{"compound": "orthorhombic Cu2SiS3", "space_group": "Cmc21", "method": "r2SCAN+rVV10", "volume [Å^3/atom]": 17.2}
{"compound": "V6Rh28Cd7Zn18Si", "space_group": "Cm", "method": "r²SCAN", "net spin moment [μB/atom]": 0.00}
{"compound": "L21 Pd2MnIn", "method": "r²SCAN", "remark": "the magnetic order is undecided", "net spin moment [μB/atom]": 1.11}
{"compound": "tetragonal Be4CdPo4Te", "space_group": "I-4", "method": "r²SCAN", "net spin moment [μB/atom]": 0.00}